Calculated properties

At the DFT (LDA) level, Ba2CaPbS4 [P2/m] (remark: doubtful) shows a directionally averaged hole effective mass (harmonic mean) of 0.552 mₑ.

At the DFT-r2SCAN level, KAlS2 [#119] shows a directionally averaged hole effective mass (harmonic mean) of 1.172 mₑ.

At the DFT-r2SCAN level, MgGaAlSeSTe2 [#1] shows a directionally averaged hole effective mass (harmonic mean) of 0.911 mₑ, an ω_max(Γ) of the simulation cell of 403.8 1/cm and a ΔE_mix vs. P1 MgGaAlSe2Te2 and P1 MgGaAlS2Te2 of 0.789 meV atom⁻¹.

At the r2SCAN+D3(BJ)-ATM level, Na2HOCl [P21/m] (remark: doubtful) shows a directionally averaged hole effective mass (harmonic mean) of 2.192 mₑ.